Within r²SCAN+rVV10, elpasolite cesium sodium iron chloride is found to have an energy required to liberate one Cl$_2$ molecule of 3.32 eV per molecule and a relative mass loss Δm/m$_0$ for the first Cl$_2$ release step of 6.4 %. KNaPbCl6 (space group P21) was studied in r²SCAN+rVV10 (remark: the crystal is unstable), where its energy required to liberate one Cl$_2$ molecule equals 0.07 eV per molecule.